Simulation summary

[HSE] 3C-GaP, point defect Ta_Ga, charge 0, spin 1, about Td symmetry, nucleus: P with 3 Ga at 2.37 Å and 1 Ta at 2.42 Å, 2.42 Å from the atom with the most spin, mean of 4 alike (remark: the isotropic part lacks core polarization): ³¹P A-tensor principal component of least magnitude = -52.4 MHz, intermediate-magnitude principal value of the ³¹P hyperfine tensor = -52.4 MHz, largest-magnitude eigenvalue of A(³¹P) = -57.6 MHz